Computed values

monoclinic LiAsO₃ (space group C2/c) / r²SCAN / hole mass (at 5° from [10−1]): 4.1 m_e / hole mass (along b): 9.1 m_e / hole mass (at 28° from the normal to the ab plane): 13 m_e
monoclinic LiMnF₄ (space group P2₁/c) / r2SCAN+U / hole mass (at 9° from c): 1.6 m_e / hole mass (along b): 3.4 m_e / hole mass (at 9° from the normal to the bc plane): 9.0 m_e
monoclinic NH₄Fe(HCO₂)Cl₂ (space group C2/c) / r2SCAN+U+rVV10 / hole mass (along c): 11 m_e
monoclinic Cs₃Rb₂NpS₆ (space group C2/m) / r2SCAN+rVV10 / hole mass (at 15° from the normal to the ab plane): 3.1 m_e / hole mass (at 15° from a): 5.0 m_e / hole mass (along b): 12 m_e
orthorhombic AgPaVS₄ (space group Imma) / r²SCAN / hole mass (along b): 1.8 m_e / hole mass (along c): 2.1 m_e / hole mass (along a): 26 m_e
monoclinic BaUTe₆ (space group P2₁/c) / r2SCAN+rVV10 / hole mass (along c): 0.97 m_e / hole mass (along b): 24 m_e
trigonal AcFePoO₆ (space group P3̄1c) / r2SCAN+U / hole mass (in the ab plane): 6.3 m_e / hole mass (along c): 6.5 m_e
tetragonal Tl₂PbNpF₈ (space group I4̄m2) / r²SCAN / hole mass (in the ab plane): 6.5 m_e / hole mass (along c): 3.7 m_e
CaV(PO4)2 (space group C2/m) / r2SCAN+U / hole mass (along b): 3.1 m_e / hole mass (at 30° from c): 24 m_e
tetragonal CaLaON (space group P4/mmm) / r²SCAN / hole mass (in the ab plane): 0.47 m_e / hole mass (along c): 2.0 m_e
orthorhombic AuHI (space group Fmmm) / r2SCAN+rVV10 / hole mass (along a): 0.31 m_e / hole mass (along c): 0.49 m_e / hole mass (along b): 6.0 m_e
rhombohedral Ba₂AgP (space group R3̄m) / r2SCAN+rVV10 / hole mass (in the ab plane): 1.5 m_e / hole mass (along c): 1.8 m_e